Calculated properties

We ran GGA-PBE on a neutral oxygen vacancy defect (v_O) in orthorhombic ZnO (space group Immm, No. 71) (-1% biaxial strain in the (110) plane, 32-atom supercell) and found that its mean outward relaxation of the nearest neighbours around the defect is -0.065 Å and its maximum host-atom displacement is 0.071 Å.